HSE03 run on triclinic In7GeN6As2 (P1, #1), pair in the close arrangement (remark: doubtful: it includes the strain energy of another functional's geometry) finished: interaction energy of the pair (negative for attraction) = -0.209 eV
MACE-MPA-0 (machine-learned potential) run on Ti8ZnSb2 (C2/m), (001) surface, 19.1 Å film finished: surface energy = 1.22 J/m2